We ran r²SCAN+rVV10 on Ta(NMe2)5 adsorbed on amorphous HfO2 with 6.7 F per nm² (coverage 0.84 per nm², intact) (remark: one small patch, and a learned potential made the glass; the surface is metastable, as it has a lower form; a bond of the surface opens) and found that its deformation energy of the surface is 1.72 eV, its deformation energy of the adsorbate is 1.78 eV, its interaction energy of the deformed adsorbate and surface is -5.32 eV and its nonlocal dispersion term of the adsorption energy is -1.05 eV.

When EtOH adsorbed on Cu(100), with half a layer of Cl in fourfold hollows (c(2×2)) (associative (non-dissociative) adsorption at 0.99 nm⁻²) is calculated with r²SCAN+rVV10, the deformation energy of the surface is 0.01 eV, the deformation energy of the adsorbate is 0.00 eV, the interaction energy of the deformed adsorbate and surface is -0.30 eV and the nonlocal dispersion term of the adsorption energy is -0.19 eV.

When CO adsorbed on fluorinated anatase TiO2(001), with 4.7 terminal F per nm² (coverage 0.78 per nm², intact) is calculated with r²SCAN+rVV10 (remark: the real surface's reconstruction is left out), the deformation energy of the surface is 0.42 eV, the deformation energy of the adsorbate is 0.00 eV, the interaction energy of the deformed adsorbate and surface is -0.70 eV, the nonlocal dispersion term of the adsorption energy is -0.16 eV, the zero-point energy change on adsorption is 0.05 eV and the highest harmonic wavenumber of the adsorbate is 2260 cm-1.

We ran r²SCAN+rVV10 on PH3 adsorbed on H-terminated 4H-SiC(000-1), with one H on each top C atom (associative (non-dissociative) adsorption at 1.02 nm⁻²) and found that its deformation energy of the surface is 0.00 eV, its deformation energy of the adsorbate is 0.00 eV, its interaction energy of the deformed adsorbate and surface is -0.15 eV, its nonlocal dispersion term of the adsorption energy is -0.11 eV, its zero-point energy change on adsorption is 0.02 eV and its highest harmonic wavenumber of the adsorbate is 2399 cm-1.

We ran r²SCAN+rVV10 on HCOOH adsorbed on fluorinated bixbyite Y2O3(111), with 3.1 bridging F per nm² (coverage 0.52 per nm², intact) (remark: at best metastable, as a reacted form is lower in r2SCAN+rVV10) and found that its deformation energy of the surface is 0.72 eV, its deformation energy of the adsorbate is 2.14 eV, its interaction energy of the deformed adsorbate and surface is -4.26 eV, its nonlocal dispersion term of the adsorption energy is -0.23 eV, its zero-point energy change on adsorption is 0.07 eV and its highest harmonic wavenumber of the adsorbate is 3785 cm-1.

When ZnEt2 adsorbed on bare WC(0001), ending in W (associative (non-dissociative) adsorption at 1.14 nm⁻²) is calculated with r²SCAN+rVV10 (remark: at best metastable, as a reacted form is lower in r2SCAN+rVV10), the deformation energy of the surface is 0.12 eV, the deformation energy of the adsorbate is 0.49 eV, the interaction energy of the deformed adsorbate and surface is -2.52 eV and the nonlocal dispersion term of the adsorption energy is -0.64 eV.

When Re(0001) with adsorbed CF2 and no other surface species or termination layer (associative (non-dissociative) adsorption at 0.95 nm⁻²) is calculated with r²SCAN+rVV10 (remark: at best metastable, as a reacted form is lower in r2SCAN+rVV10), the deformation energy of the surface is 0.26 eV, the deformation energy of the adsorbate is 0.62 eV, the interaction energy of the deformed adsorbate and surface is -3.59 eV, the nonlocal dispersion term of the adsorption energy is -0.26 eV, the zero-point energy change on adsorption is 0.03 eV and the highest harmonic wavenumber of the adsorbate is 1031 cm-1.

We ran r²SCAN+rVV10 on adsorption structure of WCl5 on bare, non-hydroxylated β-Si3N4(0001) (associative (non-dissociative) adsorption at 0.67 nm⁻²) (remark: partly dissociated, with a bond stretched by over 18%; the surface is metastable, as it has a lower form) and found that its deformation energy of the surface is 1.79 eV, its deformation energy of the adsorbate is 3.01 eV, its interaction energy of the deformed adsorbate and surface is -9.93 eV, its nonlocal dispersion term of the adsorption energy is -0.67 eV, its zero-point energy change on adsorption is 0.05 eV and its highest harmonic wavenumber of the adsorbate is 589 cm-1.

When CF adsorption on OH- and H-covered Si(100)-2×1, one OH and one H per dimer, all OH on the same side of the row (associative (non-dissociative) adsorption at 0.85 nm⁻²) is calculated with r²SCAN+rVV10 (remark: the surface is metastable, as it has a lower form; at best metastable, as a reacted form is lower in r2SCAN+rVV10), the deformation energy of the surface is 1.32 eV, the deformation energy of the adsorbate is 0.11 eV, the interaction energy of the deformed adsorbate and surface is -2.55 eV, the nonlocal dispersion term of the adsorption energy is -0.17 eV, the zero-point energy change on adsorption is 0.07 eV and the highest harmonic wavenumber of the adsorbate is 1022 cm-1.

When N2H4 adsorbed on bare Pd(111) (coverage 0.95 per nm², intact) is calculated with r²SCAN+rVV10, the deformation energy of the surface is 0.02 eV, the deformation energy of the adsorbate is 0.16 eV, the interaction energy of the deformed adsorbate and surface is -1.59 eV, the nonlocal dispersion term of the adsorption energy is -0.27 eV, the zero-point energy change on adsorption is 0.07 eV and the highest harmonic wavenumber of the adsorbate is 3508 cm-1.

When H2 adsorption on GaN(0001) covered by NH2 on 0.75 and NH3 on 0.25 of the top Ga atoms (associative (non-dissociative) adsorption at 0.95 nm⁻²) is calculated with r²SCAN+rVV10 (remark: the slab has an unscreened polarization field), the deformation energy of the surface is 0.00 eV, the deformation energy of the adsorbate is 0.00 eV, the interaction energy of the deformed adsorbate and surface is -0.05 eV, the nonlocal dispersion term of the adsorption energy is -0.03 eV, the zero-point energy change on adsorption is 0.05 eV and the highest harmonic wavenumber of the adsorbate is 4368 cm-1.

When CF4 adsorbed at the hydroxylated (111) facet of bixbyite-structured In2O3 bearing 3.4 bridging OH groups per nm² (associative (non-dissociative) adsorption at 0.56 nm⁻²) is calculated with r²SCAN+rVV10, the deformation energy of the surface is 0.00 eV, the deformation energy of the adsorbate is 0.00 eV, the interaction energy of the deformed adsorbate and surface is -0.35 eV, the nonlocal dispersion term of the adsorption energy is -0.23 eV, the zero-point energy change on adsorption is 0.01 eV and the highest harmonic wavenumber of the adsorbate is 1249 cm-1.

When atomic N adsorbed on chlorinated α-Al2O3(0001), with 5.1 terminal Cl and 5.1 bridging OH per nm² (coverage 0.73 per nm²) is calculated with r²SCAN+rVV10 (remark: at best metastable, as a reacted form is lower in r2SCAN+rVV10), the deformation energy of the surface is 0.07 eV, the interaction energy of the deformed adsorbate and surface is -0.15 eV, the nonlocal dispersion term of the adsorption energy is -0.11 eV, the zero-point energy change on adsorption is 0.02 eV and the highest harmonic wavenumber of the adsorbate is 144 cm-1.

When SiMe3Cl adsorbed on GaAs(110), with one OH on each top Ga and one H on each top As (associative (non-dissociative) adsorption at 0.74 nm⁻²) is calculated with r²SCAN+rVV10 (remark: the surface is metastable, as it has a lower form; at best metastable, as a reacted form is lower in r2SCAN+rVV10), the deformation energy of the surface is 0.09 eV, the deformation energy of the adsorbate is 0.04 eV, the interaction energy of the deformed adsorbate and surface is -0.65 eV and the nonlocal dispersion term of the adsorption energy is -0.29 eV.

We ran r²SCAN+rVV10 on HNMe2 adsorbed on α-cristobalite SiO2(101) with 4.9 OCH3 per nm² (associative (non-dissociative) adsorption at 0.61 nm⁻²) (remark: distant slab atoms move, so it may depend on the cell's size) and found that its deformation energy of the surface is 0.07 eV, its deformation energy of the adsorbate is 0.00 eV, its interaction energy of the deformed adsorbate and surface is -0.48 eV and its nonlocal dispersion term of the adsorption energy is -0.24 eV.

When acetylacetone (enol) adsorbed on bare tetragonal SrTiO3(001), TiO2-ended (coverage 0.83 per nm², intact) is calculated with r²SCAN+rVV10 (remark: the real surface's reconstruction is left out; at best metastable, as a reacted form is lower in r2SCAN+rVV10), the deformation energy of the surface is 1.68 eV, the deformation energy of the adsorbate is 2.18 eV, the interaction energy of the deformed adsorbate and surface is -5.41 eV and the nonlocal dispersion term of the adsorption energy is -0.53 eV.

When CF2 adsorbed on fluorinated rutile GeO2(110) with 5.6 terminal and 5.6 bridging F per nm² (associative (non-dissociative) adsorption at 0.93 nm⁻²) is calculated with r²SCAN+rVV10 (remark: at best metastable, as a reacted form is lower in r2SCAN+rVV10), the deformation energy of the surface is 0.01 eV, the deformation energy of the adsorbate is 0.00 eV, the interaction energy of the deformed adsorbate and surface is -0.30 eV, the nonlocal dispersion term of the adsorption energy is -0.13 eV, the zero-point energy change on adsorption is 0.03 eV and the highest harmonic wavenumber of the adsorbate is 1220 cm-1.

When Cl2 adsorbed on Si0.5Ge0.5(100) with OH on the Si and H on the Ge of each dimer, on alternate sides of the row (associative (non-dissociative) adsorption at 0.82 nm⁻²) is calculated with r²SCAN+rVV10 (remark: one random arrangement of the alloy; at best metastable, as a reacted form is lower in r2SCAN+rVV10), the deformation energy of the surface is 0.04 eV, the deformation energy of the adsorbate is 0.02 eV, the interaction energy of the deformed adsorbate and surface is -0.47 eV, the nonlocal dispersion term of the adsorption energy is -0.14 eV, the zero-point energy change on adsorption is 0.02 eV and the highest harmonic wavenumber of the adsorbate is 460 cm-1.

We ran r²SCAN+rVV10 on HNMe2 adsorbed on bare tetragonal W2N(001), of the β-Mo2N type (associative (non-dissociative) adsorption at 0.68 nm⁻²) (remark: the surface is metastable, as it has a lower form) and found that its deformation energy of the surface is 0.12 eV, its deformation energy of the adsorbate is 0.04 eV, its interaction energy of the deformed adsorbate and surface is -1.97 eV and its nonlocal dispersion term of the adsorption energy is -0.38 eV.

When EtSH adsorbed on TiN(111), with a full layer of F in the places of the next N (coverage 1.08 per nm², intact) is calculated with r²SCAN+rVV10 (remark: an idealized termination), the deformation energy of the surface is 0.01 eV, the deformation energy of the adsorbate is 0.00 eV, the interaction energy of the deformed adsorbate and surface is -0.31 eV and the nonlocal dispersion term of the adsorption energy is -0.24 eV.

We ran r²SCAN+rVV10 on MeOH adsorbed on AlN(0001), with three F for every four top Al atoms (associative (non-dissociative) adsorption at 1.00 nm⁻²) (remark: the slab has an unscreened polarization field; a bond of the surface opens) and found that its deformation energy of the surface is 0.44 eV, its deformation energy of the adsorbate is 0.10 eV, its interaction energy of the deformed adsorbate and surface is -3.04 eV, its nonlocal dispersion term of the adsorption energy is -0.18 eV, its zero-point energy change on adsorption is 0.10 eV and its highest harmonic wavenumber of the adsorbate is 3242 cm-1.

When O3 adsorbed on bare Ag(111) (coverage 0.87 per nm², intact) is calculated with r²SCAN+rVV10, the deformation energy of the surface is 0.13 eV, the deformation energy of the adsorbate is 0.75 eV, the interaction energy of the deformed adsorbate and surface is -3.02 eV, the nonlocal dispersion term of the adsorption energy is -0.23 eV, the zero-point energy change on adsorption is 0.01 eV and the highest harmonic wavenumber of the adsorbate is 861 cm-1.

When the SiH2Cl2 adsorption complex on an isolated two-dimensional MoSe2 single layer (associative (non-dissociative) adsorption at 0.66 nm⁻²) is calculated with r²SCAN+rVV10, the deformation energy of the surface is 0.00 eV, the deformation energy of the adsorbate is 0.00 eV, the interaction energy of the deformed adsorbate and surface is -0.32 eV, the nonlocal dispersion term of the adsorption energy is -0.24 eV, the zero-point energy change on adsorption is 0.01 eV and the highest harmonic wavenumber of the adsorbate is 2274 cm-1.

When Al(111) with adsorbed AsH3 and no other surface species or termination layer (associative (non-dissociative) adsorption at 0.91 nm⁻²) is calculated with r²SCAN+rVV10, the deformation energy of the surface is 0.01 eV, the deformation energy of the adsorbate is 0.04 eV, the interaction energy of the deformed adsorbate and surface is -0.36 eV, the nonlocal dispersion term of the adsorption energy is -0.16 eV, the zero-point energy change on adsorption is 0.03 eV and the highest harmonic wavenumber of the adsorbate is 2200 cm-1.

We ran r²SCAN+rVV10 on W(NtBu)2(NMe2)2 adsorbed on bare hexagonal La2O3(0001) (associative (non-dissociative) adsorption at 0.62 nm⁻²) and found that its deformation energy of the surface is 0.48 eV, its deformation energy of the adsorbate is 1.79 eV, its interaction energy of the deformed adsorbate and surface is -4.49 eV and its nonlocal dispersion term of the adsorption energy is -1.11 eV.